DFT results

| Compound | Space group | Case | Method | Result | experimental value |
|---|---|---|---|---|---|
| ordered Sn0.2Si0.8C | I-4m2 | -0.75% equibiaxial strain in (001) | GFN1-xTB (tight binding) | volume 12 Å³ per atom | - |
| GaInO3 | P63/mmc | - | DFT (PBEsol) | theoretical smallest direct gap 1.597 eV | GaInO3 (β-Ga2O3 type, C2/m): band gap = 3.3 eV (approximate) |
| ordered GaSe0.875S0.125 | Pm | - | r2SCAN+D3(BJ) | volume 24 Å³ per atom | - |
| ordered GaP0.25As0.75 | Amm2 | in the Al4PAs3 lattice | DFT (PBEsol) | shear modulus (Hill average) 45.10 GPa; Young's modulus (Hill average) 111.3 GPa; Poisson's ratio (Hill average) 0.234; longitudinal speed of sound in a polycrystal 5.096 km/s; transverse speed of sound in a polycrystal 3.005 km/s | - |